crystal & space group & method & lowest optical phonon at the zone centre (negative if imaginary) [cm⁻¹] \\
\hline
ScZrTi2P2 & I4mm & MACE-MPA-0 (machine-learned potential) & 143.8 \\
Rb2AsOF5 & I4mm & PBEsol & 43.47 \\